Q: What does BEEF-vdW, on RPBE's structures give for the (102) face of orthorhombic FeCoB₂ (Pmc2₁, No. 26)?
A: The adsorption energy of O by BEEF-vdW is -0.68 eV.